DFT results

## Pt₂Si (101) on tetragonal ZrO₂ (001)
r2SCAN+rVV10 with HSE06 band edges results
remark: this method failed a lab check: a barrier's change between two metals on one substrate
Schottky barrier to the conduction band: 1.15 eV
Schottky barrier to the valence band: 4.54 eV

## TaN (101̄0) (P6̄m2) on InSe (0001) (P6₃/mmc)
r2SCAN+rVV10 with HSE06 band edges results
remark: this method failed a lab check: a barrier's change between two metals on one substrate
Schottky barrier to the conduction band: 0.87 eV
Schottky barrier to the valence band: 0.25 eV

## WNi₄ on top of diamond (111)
r2SCAN with HSE06 band edges results
remark: this method failed its lab check
Schottky barrier to the conduction band: 4.45 eV
Schottky barrier to the valence band: 0.85 eV

## I4/mmm WSi2(001) on P-4m2 InGaAs2(100) [zincblende (110)]
r2SCAN+rVV10 with HSE06 band edges results
remark: this method failed a lab check: a barrier's change between two metals on one substrate
Schottky barrier to the conduction band: -0.01 eV
Schottky barrier to the valence band: 0.57 eV

## Cd on top of InAlP₂ (001)
r2SCAN with HSE06 band edges results
remark: this method failed a lab check: a barrier's change between two contacts on one III–V crystal; this method failed a lab check: a barrier's change between two nitrides or other such compounds on Si or Ge
Schottky barrier to the conduction band: 1.56 eV
Schottky barrier to the valence band: 0.67 eV

## Ru₂Si (001) on Th₂N₂Te (102)
r2SCAN+rVV10 with HSE06 band edges results
remark: this method failed a lab check: a barrier's change between two metals on one substrate
Schottky barrier to the conduction band: 0.77 eV
Schottky barrier to the valence band: 1.27 eV

## Mg₂La on top of Si (100)
r2SCAN with HSE06 band edges results
remark: this method failed its lab check
Schottky barrier to the conduction band: 0.21 eV
Schottky barrier to the valence band: 0.91 eV

## CaSi on top of BeTe (110)
r2SCAN with HSE06 band edges results
remark: this method failed a lab check: a barrier's change between two contacts on one III–V crystal; this method failed a lab check: a barrier's change between two nitrides or other such compounds on Si or Ge
Schottky barrier to the conduction band: 1.79 eV
Schottky barrier to the valence band: 0.62 eV